DFT results

Within PET-OMat-S (machine-learned potential), BaNa9 (11-20) [P-6m2, no. 187] (7.8-Å-thick slab) is found to have a surface energy σ of 0.18 J m-2.
Within SevenNet-l3i5 (machine-learned potential), LaSi2NbO8 (100) [I-4m2, no. 119] (7.0-Å-thick slab) is found to have a surface energy σ of 0.44 J m-2.
MoFePt2 (110) [P4/mmm, no. 123] (3.8-Å-thick slab) was studied in EAM (force field), where its surface energy σ equals 2.46 J m-2.
WCoB (001) [Pnma, no. 62] (13.1-Å-thick slab) was studied in DFT (PBEsol), where its surface energy σ equals 4.36 J m-2.
ZrO2 (100) [P42/nmc, no. 137] (5.4-Å-thick slab) was studied in DFT (PBE) (remark: doubtful: it includes the strain energy of another functional's geometry), where its surface energy σ equals 1.53 J m-2. Experimentally, ZrO2 (tetragonal, P42/nmc) has a mean surface energy of 0.9 J/m² (powder, nanostructure, surface enthalpy, nanocrystalline, area from XRD crystallite size, oxide melt solution calorimetry).
Within optB88-vdW, the (10-10) surface of AuCuSn2 [P-3m1] (3.7 Å film) (remark: doubtful: it includes the strain energy of another functional's geometry) is found to have a surface energy σ of 0.84 J m-2.
GaPO4 (100) [I-4, no. 82] (9.9-Å-thick slab) was studied in DFT (PBE) (remark: doubtful: it includes the strain energy of another functional's geometry), where its surface energy σ equals 0.87 J m-2.
Within CHGNet 0.3.0 (machine-learned potential), bcc Fe (110) (4.0-Å-thick slab) is found to have a surface energy σ of 1.26 J m-2. In the lab, Fe (Im-3m) shows a mean surface energy of 2.1 J/m² (generally measured just below the melting point).
Within DFT (PBEsol), SrBi3 (111) [Pm-3m, no. 221] (8.6-Å-thick slab) is found to have a surface energy σ of 0.45 J m-2.
Within DFT (r2SCAN), the (110) surface of IrCoCdSi [P4mm] (6.0 Å film) (remark: doubtful: it includes the strain energy of another functional's geometry) is found to have a surface energy σ of 1.68 J m-2.
CoNiSi2 (010) [Pmn21, no. 31] (5.2-Å-thick slab) was studied in PET-OMat-S (machine-learned potential), where its surface energy σ equals 2.32 J m-2.
Within DFT (PBE), InP (110) (8.4-Å-thick slab) is found to have a surface energy σ of 0.58 J m-2. Experiment gives it a surface energy of 0.86 J/m² (single crystal, (110) face, indentation bend fracture).